protonolysis reaction Ga(CH3)2F(g) + HF(g) → Ga(CH3)F2(g) + CH4(g) / PBE0-D3(BJ)//ωB97X-D3(BJ) / reaction enthalpy at 298 K -95.1 kJ/mol
gas-phase insertion TaH3Cp2 + SiH2 → TaH2(SiH3)Cp2 / r²SCAN-D4//ωB97X-D3(BJ) (remark: the same calculation in ωB97M-V missed its lab check on transition metals' reaction enthalpies) / reaction enthalpy at 298 K -283.9 kJ/mol
gas-phase protonolysis of CpTa(CO)4 by PH3, giving Ta(PH2)(CO)4 and CpH / r²SCAN-D4//ωB97X-D3(BJ) (remark: the same calculation in ωB97M-V missed its lab check on transition metals' reaction enthalpies) / reaction enthalpy at 298 K 222.5 kJ/mol
gas-phase protolysis Nb((CH3)3CN)(N(CH3)2)3 + (CH3)2NNH2 → Nb(CH3N(CH3)NH)((CH3)3CN)(N(CH3)2)2 + HN(CH3)2 / ωB97M-V//ωB97X-D3(BJ) (remark: this method missed its lab check on transition metals' reaction enthalpies) / reaction enthalpy at 298 K -36.8 kJ/mol / Gibbs energy of reaction at 100 °C and 1 bar -31.1 kJ/mol / Gibbs energy of reaction at 200 °C and 1 bar -29.7 kJ/mol / Gibbs energy of reaction at 300 °C and 1 bar -28.4 kJ/mol / Gibbs energy of reaction at 400 °C and 1 bar -27.1 kJ/mol
gas-phase protolysis Ir(Me-amd)(CO)2 + HI → IrI(CO)2 + HMe-amd, HMe-amd: N,N'-dimethylacetamidine, Me-amd: N,N'-dimethylacetamidinate / PW6B95-D3(BJ)//ωB97X-D3(BJ) (remark: the same calculation in ωB97M-V missed its lab check on transition metals' reaction enthalpies) / reaction enthalpy at 298 K 40.7 kJ/mol
gas-phase abstraction Co(EtCp)2 + H → Co(cyclo[C(CH2CH2)CHCHCHCH])(EtCp) + H2 / r²SCAN-D4//ωB97X-D3(BJ) (remark: the same calculation in ωB97M-V missed its lab check on transition metals' reaction enthalpies; a species has a lower, rearranged form) / reaction enthalpy at 298 K -28.2 kJ/mol
protonolysis reaction Ti(OH)3Br(g) + H2O(g) → Ti(OH)4(g) + HBr(g) / CCSD(T)//ωB97X-D3(BJ) (remark: the same calculation in ωB97M-V missed its lab check on transition metals' reaction enthalpies) / reaction enthalpy at 298 K 34.9 kJ/mol
gas-phase ligand-exchange reaction ReF6 + BCl3 → ReClF5 + BCl2F / PBE0-D3(BJ)//ωB97X-D3(BJ) (remark: not checked against measurements; strong spin-orbit coupling is left out) / reaction enthalpy at 298 K -53.1 kJ/mol
gas-phase oxidative addition Ir(Me-amd)(CO) + H2 → IrH2(Me-amd)(CO), Me-amd: N,N'-dimethylacetamidinate / r²SCAN-D4//ωB97X-D3(BJ) (remark: the same calculation in ωB97M-V missed its lab check on transition metals' reaction enthalpies) / reaction enthalpy at 298 K -186.8 kJ/mol
gas-phase abstraction pathway from In(CH3)3 + CF3 to In(CH2)(CH3)2 + CHF3 / CCSD(T)//ωB97X-D3(BJ) / reaction enthalpy at 298 K -29.5 kJ/mol
gas-phase ligand-exchange reaction RhF6 + Zn(C2H5)2 → Rh(C2H5)F5 + Zn(C2H5)F / CCSD(T)//ωB97X-D3(BJ) (remark: not checked against measurements; a species has a lower, rearranged form; a species is a high-lying quartet, not what would really form) / reaction enthalpy at 298 K -245.4 kJ/mol
the gas-phase protolysis BF(CH3)2 + HF → BF2CH3 + CH4 / PW6B95-D3(BJ)//ωB97X-D3(BJ) / reaction enthalpy at 298 K -155.7 kJ/mol
gas-phase ligand-exchange reaction RhF6 + In(CH3)3 → Rh(CH3)F5 + In(CH3)2F / ωB97M-V//ωB97X-D3(BJ) (remark: not checked against measurements; a species has a lower, rearranged form; a species is a high-lying quartet, not what would really form) / reaction enthalpy at 298 K -209.0 kJ/mol / Gibbs energy of reaction at 100 °C and 1 bar -219.8 kJ/mol / Gibbs energy of reaction at 200 °C and 1 bar -222.9 kJ/mol / Gibbs energy of reaction at 300 °C and 1 bar -226.1 kJ/mol / Gibbs energy of reaction at 400 °C and 1 bar -229.3 kJ/mol
protonolysis reaction SiCl3OH(g) + H2O(g) → SiCl2(OH)2(g) + HCl(g) / CCSD(T)//ωB97X-D3(BJ) / reaction enthalpy at 298 K -23.7 kJ/mol
gas-phase reaction Ru(cyclo[CHCHCHCHN])(EtCp) + Si(CH3)(OSiH3)3 → Ru(cyclo[CHCHCHCHN])(CH3) + Si(OSiH3)3(cyclo[C(CH2CH3)CHCHCHCH]), second reactant: a molecular model of a methyl; surface modeled: a low-k organosilicate / PBE0-D3(BJ)//ωB97X-D3(BJ) (remark: not checked against measurements) / reaction enthalpy at 298 K 363.3 kJ/mol
silyl-transfer reaction RuF5 + SiH2Cl2 → Ru(SiHCl2)F4 + HF in the gas phase / r²SCAN-D4//ωB97X-D3(BJ) (remark: not checked against measurements; a species has a lower, rearranged form) / reaction enthalpy at 298 K -128.8 kJ/mol